HISS predicts that interstitial C near the interface of Al2O3 on 4H-SiC(0001) (1.1 Å into the amorphous Al2O3 from interface 1, the Si face, (0001), of 4H-SiC against Al2O3, bonded to 1 Al + 2 O at charge +2, bonded to 3 Al + 1 O at charge -2) (remark: one site in one model; includes a wider rearrangement of the stack; the defect moves or rebonds away from this site; not converged with the cell's size; its depth differs with its charge; the same calculation in HSE06 missed its lab check) has a thermodynamic charge-state transition energy (0/-2) measured from the valence band top of 4H-SiC of 2.48 eV.

TASK predicts that S_C near the interface of SiO2 with the polar (0001) and (000-1) faces of 4H-SiC (1.2 Å into the 4H-SiC from interface 1, the Si face, (0001), of 4H-SiC against SiO2, at a site bonded to 4 Si) (remark: one site in one model; the same calculation in HSE06 missed its lab check) has a thermodynamic charge-state transition energy (+2/0) measured from the valence band top of 4H-SiC of 2.33 eV.